Calculated properties

| Formula | Space group | Case | Theory | Result |
|---|---|---|---|---|
| FrRb2VTe4 | I-42m | on the lattice of FrRb2TaTe4 | r2SCAN | theoretical minimum vertical band gap 0.952 eV |
| NbF4 | I4/mmm | (001)-plane biaxial strain: +2% | rVV10 | near-Fermi-level density of states (DOS, window half-width ≈ 0.2 eV) 0.571 states/eV per atom; energy difference ΔE with respect to the unstrained lattice 8.818 meV per atom; direction-averaged in-plane stress σ_ip (positive for tension) 5.181 GPa |